Simulation summary

| Compound | Method | Nearest-neighbour distance from adsorbate Ir to surface Ir [Å] | Ir–C bond length in the adsorbate [Å] | C–O bond length in the adsorbate [Å] |
|---|---|---|---|---|
| Ir(CO) adsorbed on Ir(100) | rev-vdW-DF2 | 2.59 | 1.86 | 1.16 |